DFT results

Task: estimate the PBEsol result for the point defect Ba_Cs in alpha-cesium chloride (Pm-3m) (25% Ba) (remark: doubtful: the moment doesn't fit the electron count, so bands are partly filled on this k-mesh).
Answer: net spin magnetisation per cell 0.593 Bohr magnetons and highest spin magnetic moment among all atomic sites 0.070 Bohr magnetons

Q: What does PBE give for the (11-20) surface of HfZr2S6 (P-3m1) (4.7 Å film) (remark: doubtful: so small a gap may close between the k-points)?
A: The theoretical E_g is 0.07 eV.

Q: What does PBE give for Al6As2P3Sb (C2) (remark: doubtful)?
A: The static dielectric constant ε_0 is 11.5.

Q: What does MACE-MPA-0 (machine-learned potential) give for the neutral point defect V_Pd (11-fold site) in AsPd2 (P31m) (27-atom cell, As-rich)?
A: The formation energy E_f is -0.01 eV.

Q: What does MACE-MPA-0 (machine-learned potential) give for C2VW (Pmm2)?
A: The G_H is 187.5 GPa, the Hill-averaged Young's modulus is 486.1 GPa and the VRH Poisson's ratio is 0.296.

Task: estimate the PBE+D3(BJ) result for NbS6W2 (Cm).
Answer: volume per atom 17.5 Å³ per atom

Q: What does PBEsol give for a (010) slab of C3NbTaTi (Imm2) (4.4 Å film)?
A: The E_vac − E_F is 3.55 eV.

Task: estimate the PBE result for the point defect Cl_Br in matlockite-type BrFPb (1 in 8) (remark: doubtful: it includes the strain energy of another functional's geometry).
Answer: substitutional energy -0.28 eV

Q: What does r2SCAN+D3(BJ) give for Sb6Se2Te7 (C2/m)?
A: The theoretical maximum gap around the Fermi energy is 0.337 eV and the theoretical energy gap between occupied and unoccupied states is 0.337 eV.

Task: estimate the LDA result for the point defect Cd_In (site 3 of 4) in ordered InSe0.5S0.5 (P3m1) (1 in 16) (remark: doubtful).
Answer: net spin magnetisation per cell 0.476 Bohr magnetons and highest spin magnetic moment among all atomic sites 0.040 Bohr magnetons

Task: estimate the PBEsol result for the neutral point defect Hg_Zn in ordered Hg0.5Zn0.5S (P3m1) (36-atom cell).
Answer: average outward displacement of the defect's nearest neighbors 0.178 Å and maximum atomic displacement in the host lattice 0.191 Å

Task: estimate the PBE+D3(BJ) result for a 2D sheet of HfSSe (R3m) (1 layer).
Answer: E_form -1.23 eV/atom

Task: estimate the PBEsol+U result for rock-salt nickel(II) oxide (remark: doubtful).
Answer: density of states within about 0.2 eV of the Fermi energy 0.808 states/eV per atom and avg. Fermi velocity v_F 4.580 10⁵ m/s

Q: What does PBE give for the neutral point defect V_Ru (site 1 of 2) in NbO8Ru3 (Cmmm) (24-atom cell, from the pure elements)?
A: The formation energy E_f is 2.49 eV.

Task: estimate the r²SCAN result for a (001) film of YN (about 7 Å thick).
Answer: theoretical minimum direct band gap 0.710 eV

Task: estimate the rVV10 result for the point defect As_Se (site 1 of 2) in Mo2S2SeTe (P3m1) (1 in 6) (remark: doubtful).
Answer: net spin magnetisation per cell 0.435 Bohr magnetons and highest spin magnetic moment among all atomic sites 0.081 Bohr magnetons